Simulation summary

Crystal & System & Functional & Remark & Result \\
\hline
Al$_{2}$O$_{3}$ on InGaZnO$_{4}$ (both amorphous) & O atom (bonded to 3 Ga at 1.88 to 1.98 Å; 2.3 Å from the defect's centre; 4.1 Å into the amorphous InGaZnO4 from the interface) at N on O's site with added H (charge +5; spin moment 1 μB; 3.7 Å into the amorphous InGaZnO4 from the interface) in a stack & PBEsol ΔSCF on HSE06 geometries & atoms' shifts narrowly missed their lab check; one small model of the interface; includes a wider rearrangement of the stack; an unsure alignment; atoms move off their sites & O 1s core-level shift in the initial-state approximation, relative to the average for atoms inside the amorphous InGaZnO$_{4}$ in the absence of the defect 1.27 eV; ΔBE(O 1s), final-state component, w.r.t. avg. BE inside defect-free a-InGaZnO$_{4}$ 0.35 eV \\
clean (0001) surface of hexagonal La$_{2}$O$_{3}$ & O atom (bonded to H and C, and to La of the surface; donating an H bond to O) of intact adsorbed hexafluoroacetylacetone (enol), coverage = 0.83/nm2 & r2SCAN ΔSCF on r2SCAN+rVV10 geometries & its lab check passed, but had no case like this; the substrate's O line converged slowly & initial-state contribution to the substrate-referenced oxygen 1s binding-energy shift 2.42 eV \\
(0001)-oriented α-Al$_{2}$O$_{3}$ with its surface hydroxylated to 15.3 bridging OH per nm² & O atom (in C3NiO3; bonded to C; one of 3 alike) of the adsorbed product of the step Ni(CO)4 → Ni(CO)3* + CO, coverage = 0.73/nm2 & r2SCAN ΔSCF on r2SCAN+rVV10 geometries & not checked against measurements; the product may have lower forms & O 1s binding-energy shift excluding final-state relaxation, relative to O bound to C in gaseous Ni(CO)$_{4}$ -1.14 eV \\
rutile TiO$_{2}$ & Cr replacing Ti, charge +2, atom: O with 1 Cr at 1.69 Å and 2 Ti at 2.16 to 2.22 Å, 1.7 Å from the defect & r2SCAN ΔSCF & such values missed their lab check & initial-state component of the oxygen 1s XPS chemical shift, referenced to the defect-free host 1.43 eV \\
low-cristobalite SiO$_{2}$ (101) facet terminated by single silanols at 4.9/nm² & O atom (in C10H24N3O3W; bonded to O and C) of the adsorbed product of the step O-W(NtBu)2(NMe2)* + O3 → O-W(NtBu)2(NMeCH2-OOOH)* (earlier: W(NtBu)2(NMe2)2 binds at O-H and loses NMe2 as HNMe2), coverage = 0.61/nm2 & r2SCAN ΔSCF on r2SCAN+rVV10 geometries & its lab check passed, but had no case like this; the product may have lower forms & initial-state contribution to the substrate-referenced oxygen 1s binding-energy shift 2.02 eV \\
amorphous InGaZnO$_{4}$ bearing 6.9 OH groups per square nanometer & O atom (in a molecule with no bond to the surface; bonded to H and O; donating an H bond to O; one of 2 alike) of intact adsorbed H2O2, coverage = 0.86/nm2 & r2SCAN ΔSCF on r2SCAN+rVV10 geometries & its lab check passed, but had no case like this; one small patch, and a learned potential made the glass; the surface is metastable, as it has a lower form & initial-state contribution to the substrate-referenced oxygen 1s binding-energy shift 1.96 eV \\
amorphous HfO2 on amorphous SiO2 & O atom (bonded to 3 Hf at 1.97 to 2.09 Å; 3.8 Å from the defect's centre; 3.2 Å into the amorphous HfO2 from the other interface) at an O vacancy (charge +1; spin moment 1 μB; 5.5 Å into the amorphous HfO2 from the interface) in a stack & PBEsol ΔSCF on HSE06 geometries & atoms' shifts narrowly missed their lab check; one small model of the interface & O 1s ΔBE, initial-state part (with defect minus without, same atom) 0.33 eV; final-state relaxation contribution to the O 1s BE shift vs. the same atom with no defect -0.07 eV \\
HfO$_{2}$(001) (monoclinic, hydroxylated, bridging OH at 7.6 nm⁻²) & O atom (bonded to Ru, and to Hf of the surface) of intact adsorbed RuO4, coverage = 0.95/nm2 & r2SCAN ΔSCF on r2SCAN+rVV10 geometries & its lab check passed, but had no case like this & initial-state contribution to the substrate-referenced oxygen 1s binding-energy shift 2.63 eV \\